With r2SCAN-D4//ωB97X-D3(BJ), we obtain for the gas-phase abstraction AlF3 + GeH3 → AlF2 + GeH3F (remark: the same calculation in ωB97M-V missed its lab check on activation energies; the saddle lies below the separated products) an enthalpy of the doublet transition state relative to the separated reactants at 298 K of 41.1 kJ mol⁻¹.

Calculations on an O atom (bonded to H and C; donating an H bond to O) of intact adsorbed acetic acid on hydroxylated monoclinic HfO2(001), with 7.6 bridging OH per nm² (coverage 0.95 per nm²) with r2SCAN ΔSCF on r2SCAN+rVV10 geometries (remark: not checked against measurements; at best metastable, as a reacted form is lower) yield an O 1s core-level shift with respect to the O atom bound to H and C in gaseous AcOH of -1.19 eV, a ΔE_B^IS(O 1s) with respect to O bound to H and C in gaseous AcOH of 0.43 eV and a final-state (core-hole screening) contribution to ΔE_B(O 1s), ref. O bonded to H and C in gaseous AcOH of -1.62 eV.

With r2SCAN+rVV10, we obtain for a surface S atom (bonded to H and Ge, and to Zn of the adsorbate; 0.2 Å below the adsorbate-free surface's top heavy atom) beside the adsorbed product of the step S-H* + ZnEt2 → S-ZnEt* + C2H6 on Ge(100)-(2×1), with one SH and one H on each dimer, and every SH on the same side of the row (coverage 0.78 per nm²) (remark: the product may have lower forms) a length of the S–H bond of 1.35 Å, a length of the S–Ge bond of 2.29 Å and a surface–adsorbate S–Zn bond length of 2.62 Å.

Calculations on the gas-phase reaction Mo(N(CH3)2)4 + cyclo[NHSiH2NHSiH2] → Mo(cyclo[NSiH2NHSiH2])(N(CH3)2)3 + HN(CH3)2 (second reactant: a molecular model of a silazane ring of two Si; surface modeled: silicon nitride) with transition-state theory with Eckart tunneling on ωB97M-V//ωB97X-D3(BJ) (remark: not checked against measurements; a structure keeps a stray imaginary mode) yield a base-10 logarithm of the high-pressure-limit probability of reaction per collision at 100 °C of -12.6, a base-10 logarithm of the high-pressure-limit probability of reaction per collision at 200 °C of -11.3, a base-10 logarithm of the high-pressure-limit probability of reaction per collision at 300 °C of -10.4 and a base-10 logarithm of the high-pressure-limit probability of reaction per collision at 400 °C of -9.7.

With HSE06 on r2SCAN geometries, we obtain for an O atom (bonded to 2 In and 2 Zn; 3.41 Å from the defect) at an O vacancy (charge 0; the missing O was bonded to 2 Ga and 1 Zn; nearest metals Zn at 1.6 Å, Ga at 1.7 Å, Ga at 2.3 Å, Ga at 2.8 Å and Zn at 3.7 Å) in amorphous In-Ga-Zn oxide (In:Ga:Zn = 1:2:1) (remark: such values missed their lab check; a learned potential made the glass) a C_Q(¹⁷O) of 3.04 MHz.

Calculations on the calcium-fluorine pair (Ca_Al–F_O) in alpha-alumina in R-3c (charge -1, spin 1/2, about C1 symmetry, nucleus: Al with 5 O at 1.83 to 2.03 Å, with the most spin) with HSE (remark: this charge is never the stable one) yield a quadrupole coupling constant C_Q(²⁷Al) of -8.86 MHz, an EFG asymmetry parameter η of 0.24, an atomic spin population (Voronoi partitioning) of 0.322 electrons, a spin-up minus spin-down s occupation in the atom's PAW sphere of 0.080 electrons, an atomic p spin population ρ_p (PAW sphere) of 0.068 electrons and a d-orbital spin population in the atom's PAW sphere of 0.018 electrons.

Calculations on B3-type AlN with cation-site occupancies of 4.17% In and 4.17% Gd (stress-free, one quasi-random Al44In2Gd2N48 cell) with DFT-LDA (remark: not checked against measurements) yield a lattice parameter a of 4.403 Å.

Calculations on Co interstitial in a-Nb₂O₅ (Fermi level at mid-gap) with PBEsol on r2SCAN geometries (remark: not checked against measurements; a learned potential made the glass; this method may prefer other sites) yield an equilibrium charge state of 3 e.

Calculations on iridium at the silicon position (Ir_Si) in pentatitanium trisilicide in P6₃/mcm with PBEsol on r2SCAN geometries (remark: not checked against measurements) yield a solution energy of Ir relative to bulk Ir and bulk Si of 1.02 eV.

With G0W0@ωB97X-D3(BJ)//ωB97X-D3(BJ), we obtain for gaseous NbF4(NEtMe) (name: (ethylmethylamido)tetrafluoroniobium) (remark: not checked against measurements) a binding energy of occupied level 19 counted down from the HOMO, degenerate levels counted once of 20.4 eV, a binding energy of occupied level 20 counted down from the HOMO, degenerate levels counted once of 22.8 eV, a binding energy of occupied level 21 counted down from the HOMO, degenerate levels counted once of 25.0 eV, a binding energy of occupied level 22 counted down from the HOMO, degenerate levels counted once of 28.6 eV, a binding energy of occupied level 23 counted down from the HOMO, degenerate levels counted once of 35.0 eV and a binding energy of occupied level 24 counted down from the HOMO, degenerate levels counted once of 35.9 eV.

With r2SCAN+rVV10, we obtain for the band of the antisymmetric deformation of CH3 bonded to Mg and Si (mixed with the antisymmetric deformation of CH3 bonded to N; antisymmetric deformation of CH3 bonded to Si; 3 modes per cell) at the reacting site after the step SiMe3(NMe2) → SiMe3* + NMe2* on bare MgO(100) (1.4 nm² cell) (remark: such values missed their lab check in r2SCAN+rVV10; the product may have lower forms) a min. harmonic freq. in the band of 1446 cm-1 and a ν̃_harm of the band's highest-wavenumber component of 1457 cm-1.

With r2SCAN on r2SCAN+rVV10 geometries, we obtain for a surface In atom (bonded to 3 P, and to Cl of the adsorbate; 0.3 Å below the adsorbate-free surface's top heavy atom) beside reacted SiHCl3 (split into Cl2HSi (on P) and Cl (on In)) on bare InP(110) (coverage 0.68 per nm²) (remark: other products may be lower) a Bader charge on In in the ground state of 1.09 e and a Bader charge on core-ionised In, counting the hole's positive charge of 1.28 e.

Calculations on a 3-layer stack of α-In2Se3-type Ga2Se3 (fourfold side down) in AbBcA BaAcB AbBcA stacking (sites lettered from the bottom, anions in capitals) with rev-vdW-DF2 (remark: not checked against measurements; rough, as the gap is nearly or fully closed) yield an avg. ESP at layer 2 atoms minus avg. ESP at layer 1 atoms (bottom-up numbering) of -556.3 mV and an avg. ESP at layer 3 atoms minus avg. ESP at layer 2 atoms (bottom-up numbering) of -497.3 mV.

With DD-PBE0, we obtain for Cl on O's site in amorphous In-Ga oxide (In:Ga = 2:1) (remark: a learned potential made the glass; not checked against measurements; only 4 of 8 sites gave a value; the sites that gave a value needn't be typical) an O vacancy filling energy standard deviation across sites (½Cl₂ as the source, initial charge +2, final charge +1, Fermi energy at the CBM) of 0.38 eV.

With HSE06 on r2SCAN geometries, we obtain for an O atom (neighbours Zn at 1.93 Å (which has 4 O), Zn at 1.97 Å (4 O), Zn at 2.14 Å (5 O), Zn at 2.24 Å (4 O); 2.74 Å from the defect) at interstitial H (charge -1; as H on metal; nearest metals Zn at 1.6 Å, Zn at 1.7 Å, Zn at 2.3 Å, Zn at 2.5 Å and Ga at 2.9 Å) in amorphous Ga-Zn oxide (Ga:Zn = 1:2) (remark: such values missed their lab check; a learned potential made the glass; usually not the lowest form at this charge; the sign means little, as η is near 1) a C_Q(¹⁷O) of 2.47 MHz and an EFG asymmetry parameter η of 0.88.

Calculations on gaseous 4-NCC6H4NH2 (name: 4-aminobenzonitrile) with G0W0@ωB97X-D3(BJ)//ωB97X-D3(BJ) yield a binding energy of occupied level 1 counted down from the HOMO, degenerate levels counted once of 8.5 eV, a binding energy of occupied level 2 counted down from the HOMO, degenerate levels counted once of 9.8 eV, a binding energy of occupied level 3 counted down from the HOMO, degenerate levels counted once of 11.4 eV, a binding energy of occupied level 4 counted down from the HOMO, degenerate levels counted once of 12.0 eV, a binding energy of occupied level 5 counted down from the HOMO, degenerate levels counted once of 12.7 eV and a binding energy of occupied level 6 counted down from the HOMO, degenerate levels counted once of 13.0 eV.